Compound & Space group & Method & Result \\
\hline
PbCu$_2$Se$_3$O$_9$ & P$\bar{1}$, triclinic & hybrid DFT (HSE06) & sizes of the largest moments within atomic spheres (Cu) 0.76 μB \\
PaLi$_2$NaS$_4$ & P2/m, monoclinic & DFT (r2SCAN) & mean Bader charge (Na) 0.85 e; mean Bader charge (Li) 0.91 e; mean Bader charge (Pa) 2.34 e; mean Bader charge (S) -1.25 e \\
AlZnAu$_2$ & P4mm, tetragonal & DFT (r2SCAN) & bulk modulus 115 GPa \\
BaCd2(PO4)2 & R-3 & r2SCAN shifted to the HSE06 gap & refractive index at 589 nm (across c) 1.77; refractive index at 589 nm (along c) 1.78 \\
Pd$_3$NiAs$_2$ & Ibam, orthorhombic & DFT (r2SCAN) & unscreened plasma energy of free electrons 4.05 eV; least unscreened plasma energy over polarisations 3.73 eV; lowest plasmon 15.98 eV; plasmonic quality −ε1/ε2 at 633 nm 0.05; sunlight absorbed by an opaque piece 42 %; daylight through a 10 nm film 31 % \\
AlBaH$_4$I & C2/m, monoclinic & hybrid DFT (HSE06) & theoretical least direct gap 4.21 eV; theoretical band gap with spin-orbit coupling 3.93 eV; theoretical least direct gap with spin-orbit coupling 4.08 eV \\
Zr4FeCo3 & I4/mmm & DFT (r2SCAN) & colour CIELAB (L*) 76; colour CIELAB (a*) 0.00; colour CIELAB (b*) 0.00; colour CIELAB (C*) 1 \\
SbI$_2$Cl & Imm2, orthorhombic & r2SCAN+rVV10 & nearest neighbours (Sb–Cl) 2.40 Å; nearest neighbours (Sb–I) 3.03 Å \\